Simulation summary

Formula; Symmetry; System; Method; Remark; Result
single Ni adatom at a close-packed step of Nb(110); -; -; RPBE; the slab's magnetism may be an artefact; energy at the lower step edge relative to the terrace -0.445 eV
V_O + 2F defect close to the Si4O5N2/Si(001) interface; -; at a depth of 1.5 Å in amorphous Si4O5N2 from interface 1; r2SCAN; "one site in one model; not checked against measurements"; "EB (positive = exothermic binding) from 2 atomic F, same charge 0 on both sides of the reaction 10.36 eV; Eb(2 F), free-atom reference, positive if bound, EF at EV(Si) 10.36 eV; energy released on binding 2 free F atoms, EF at mid-gap of Si 10.36 eV; binding energy relative to 2 free F atoms (positive if bound), Fermi level at the CBM of Si 10.36 eV"
wurtzite aluminium nitride; -; Ge-Si pair (Ge_Al–Si_Al), charge -1, spin 1/2, about Cs symmetry, nucleus: Ge with 2 N at 2.03 Å, part of the defect and with the most spin; DD-PBE0 on HSE06 geometries; this charge is never the stable one; "nuclear quadrupole coupling constant CQ of ⁷³Ge 60.9 MHz; Voronoi atomic spin population ρ 0.440 electrons"
ordered Ga0.75Al0.25P; P-43m; Ru atom occupying an Al lattice site (Ru_Al), chemically ordered alloy; r2SCAN; -; "shortest Ru–P separation, defect charge +1 2.28 Å; displacement of Ru from the lattice site in charge state +1 0.01 Å; shortest Ru–P separation, defect charge 0 2.29 Å; displacement of Ru from the lattice site in charge state 0 0.10 Å; shortest Ru–P separation, defect charge -2 2.31 Å; displacement of Ru from the lattice site in charge state -2 0.01 Å"
[Ce(C2H5O7P2)(H2O)6] species in an aqueous medium; -; "dodecahedral, doublet, ligand bound by 2 phosphoryl O, protonated at alcohol O and phosphoryl O; ligand, in any protonation state: 1-hydroxyethane-1,1-diphosphonate"; B3LYP-D4/C-PCM with no outer waters; -; highest harmonic frequency 3840 cm-1
hydroxylated (101) face of α-cristobalite SiO2 with 4.9 OH nm⁻² present as single silanols; -; band of the O-H stretch of weakly hydrogen-bonded OH bonded to Mg and Si (one mode per cell) at the reacting site after the step Mg-O-H* + Hf(NMe2)4 → Mg-O-Hf(NMe2)3* + HNMe2 (earlier: MgCp2 binds at O-H and loses Cp as CpH, then H2O replaces the grafted group's Cp with OH, releasing CpH), 1.6 nm² per periodic cell; r²SCAN+rVV10; "such values missed their lab check in r2SCAN+rVV10; the product may have lower forms; rough for a hydrogen-bonded group"; fundamental frequency in the Morse oscillator model 3458 cm-1
Ga2O3 in the amorphous phase; -; "O atom (bonded to 3 Ga; 2.92 Å from the defect) (the lower in coupling of 2 such) at an O vacancy holding two H (charge +2; as one H on metal and a hydroxyl; the missing O was bonded to 3 Ga; nearest metals Ga at 1.8 Å, Ga at 1.9 Å, Ga at 2.3 Å, Ga at 3.0 Å and Ga at 3.7 Å)"; LAK on r²SCAN geometries; "such values missed their lab check; a learned potential made the glass"; oxygen-17 quadrupolar coupling C_Q 5.24 MHz
surface dissociation step SiH2F2* + * → SiHF2* + H* on Si/Ti-terminated Ti5Si3(0001); -; -; harmonic transition-state theory on optB88-vdW//rev-vdW-DF2; "the same calculation in rev-vdW-DF2 missed its lab check on barriers; the program warned about an electronic state"; "log₁₀ of the forward rate constant kf (s⁻¹) at 200 °C 5.8; log₁₀ of the forward rate constant kf (s⁻¹) at 300 °C 7.2; log₁₀ of the forward rate constant kf (s⁻¹) at 400 °C 8.2; log10(k_rev/s⁻¹) at 300 °C, per site at unit coverages -0.9; log10 of the reactive uptake coefficient per gas-surface collision at T = 300 °C 0.0"
elemental ruthenium; P63/mmc; solute element Mn at the (0001)-oriented free surface, unreconstructed, B-type step (close-packed, triangular microfacet) on the vicinal (01-19) surface, mean terrace width 10.5 Å, alternating A and B steps, one Mn per 8.1 Å of step edge, Mn adatom at an fcc hollow site on the terrace; PBEsol; -; Mn magnetic moment 3.9 Bohr magnetons
rhombohedral Bi2Se3; R-3m; Au on Bi's site; HSE06; "a charge may not be stable; a further charge may be stable; this method missed its lab check"; "highest stable defect charge state 2 e; lower limit of the stable charge states -2 e"
Mo3Si; Pm-3n; W migration by the vacancy mechanism, on Mo's site, paired with a vacancy of Mo; optB86b-vdW on r²SCAN geometries; "the same calculation in r2SCAN missed its lab check; an upper bound"; Ea for diffusion at constant cv 3.04 eV
amorphous Ga-Zn oxide (Ga:Zn = 2:1); -; "O atom (bonded to 2 Ga and 1 Zn; 2.67 Å from the defect) at an O vacancy (charge +2; the missing O was bonded to 3 Ga; nearest metals Ga at 2.5 Å, Ga at 3.3 Å, Zn at 3.3 Å, Zn at 3.4 Å and Ga at 3.5 Å)"; r2SCAN; "such values missed their lab check; a learned potential made the glass; includes a lasting rearrangement of the glass"; "oxygen-17 quadrupolar coupling C_Q 5.72 MHz; EFG asymmetry parameter η 0.40"